DFT results

When Rb3P2Br9 in P-3m1 is calculated with r2SCAN+rVV10, the electrons per atom (filled shells, Rb 4p) is 6.0, the band centre from the valence band top (filled shells, Rb 4p) is -10.31 eV, the electrons per atom (filled shells, P 3p) is 2.6, the electrons per atom (filled shells, Br 4p) is 5.4 and the band centre from the valence band top (filled shells, Br 4p) is -2.47 eV.